Calculated properties

Q: What does PBEsol on r2SCAN+rVV10 geometries give for a polar o-phase (Pca21) Hf₀.₅Zr₀.₅O₂ (111) film with 3 layers of metal ions and vacuum on both sides (polar axis c, Hf and Zr in alternate planes, with 4 × (O replaced by 2 F) on each face per 45 Å² cell) (remark: not checked against measurements; includes the effect of the field from its faces' net charge; it may have no barrier to the lower form; only metastable)?
A: The slab excess energy over the bulk crystal and isolated HF and H₂O at 0 K, divided by the combined area of both faces is -0.701 J/m², the ΔE vs. bulk m-phase (P21/c) and free HF and H₂O at 0 K is -275.5 meV per cation and the substitution energy per O replaced with 2 F, relative to the clean slab, with HF as reactant and H₂O as by-product (negative if exothermic) is -1.405 eV.

Task: estimate the PBEsol on r2SCAN+rVV10 geometries result for a free-standing ZrO₂ slab (parent phase: non-polar orthorhombic Pbcn, orientation: (001), cation layers: 4) (indexed on a 5.0 × 5.6 × 5.2 Å cell, bare) (remark: not checked against measurements; the Pbcn crystal isn't quite a minimum; the film left that phase as it relaxed, and what it became depends on the search).
Answer: surface excess energy per unit area relative to the parent crystal, averaged over both sides 1.320 J/m², relative energy with the bulk monoclinic (P21/c) phase set to zero 740.9 meV per cation and magnitude of the vacuum-level step across the film 0.00 eV

Q: What does LDA on r2SCAN+rVV10 geometries give for a polar o-phase (Pca21) HfO₂ (101) film with 8 layers of metal ions and vacuum on both sides (polar axis c, with 3 × (O replaced by NH) on each face per 36 Å² cell) (remark: not checked against measurements; includes the effect of the field from its faces' net charge; it may have no barrier to the lower form; only metastable)?
A: The slab excess energy over the bulk crystal and isolated NH₃ and H₂O at 0 K, divided by the combined area of both faces is 3.357 J/m², the ΔE vs. bulk m-phase (P21/c) and free NH₃ and H₂O at 0 K is 1001.9 meV per cation and the formation energy per NH replacing one O of the pristine slab, using NH₃ and producing H₂O (negative if favorable) is 0.872 eV.